DFT results

Calculations on CaPb2As2O6 (space group C2/m) with r²SCAN yield an E_hull of 30 meV/atom, a cohesive energy of the solid of 4.47 eV/atom, a ρ_calc of 6.50 g/cm³ and a DFT+SOC formation energy of -1.646 eV/atom. Calculations on VNi9Sn2 (space group P4/mmm) with r²SCAN yield an atomic volume of 12.0 Å³/atom. With r²SCAN, we obtain for Mg6PdPt (space group R-3m) a nearest-neighbour Mg–Mg distance of 2.81 Å, a dNN(Mg–Pt) of 2.83 Å and a dNN(Mg–Pd) of 2.84 Å. With r²SCAN+U, we obtain for NbVO4 (space group Cmm2) a K0 of 203 GPa.